Simulation summary

r2SCAN predicts that a copper-on-zinc substitution (Cu_Zn) in Zn2AgZr (P4/mmm, No. 123) (1 in every 16 substituted) has a lattice constant a of 3.128 Å, a lattice constant c of 6.873 Å, a mean distance from the doped site to its 13 nearest neighbours of 2.923 Å and a change in volume per atom of -0.457 %. PBEsol gives MnPt14Pd (P4/mmm) a lattice constant a of 5.513 Å and a lattice constant c of 7.831 Å. r2SCAN gives VGa4 (Im-3m) a lattice constant a of 5.757 Å, a density of 5.740 g/cm³, a mean distance to the nearest neighbour of 2.493 Å and a mean distance from Ga to its 2 nearest neighbours of 2.493 Å. r2SCAN predicts that a rhenium-on-ruthenium substitution (Re_Ru) in Ru2SrO6 (P-31m, No. 162) (1 in every 6 substituted) has a lattice constant a of 5.234 Å, a lattice constant c of 5.237 Å, a mean distance from the doped site to its 6 nearest neighbours of 1.901 Å and a change in volume per atom of 1.464 %. r2SCAN predicts that Ta2ScK3O9 (P-3m1, No. 164) has a lattice constant a of 5.731 Å and a lattice constant c of 7.036 Å. r2SCAN predicts that B5N3PAs (Imm2, No. 44) has a lattice constant a of 2.863 Å, a lattice constant b of 2.874 Å and a lattice constant c of 20.23 Å. HSE06 predicts that a sodium-on-copper substitution (Na_Cu) (site 1 of 2) in kesterite CZGeS (1 in every 10 substituted) has a lattice constant a of 5.389 Å, a lattice constant c of 10.65 Å, a mean distance from the doped site to its 4 nearest neighbours of 2.570 Å and a change in volume per atom of 2.094 %. r2SCAN gives Pd3Se (Cmcm) a lattice constant a of 7.675 Å, a lattice constant b of 5.588 Å, a lattice constant c of 6.214 Å, a density of 9.925 g/cm³, a mean distance to the nearest neighbour of 2.438 Å and a shortest distance between two atoms of 2.413 Å.